Computed values

- cubic columbium carbide, (100) face: RPBE RPBE activation energy for H2 dissociation from the gas phase 0.86 eV, RPBE transition-state energy for H2 dissociation 0.86 eV, RPBE dissociative adsorption energy of H2 (adjacent fragments) 0.76 eV